Task: estimate the HSE06@PBE result for a 2D sheet of BiBr5ISb (remark: doubtful).
Answer: valence band maximum below the vacuum level 7.3 eV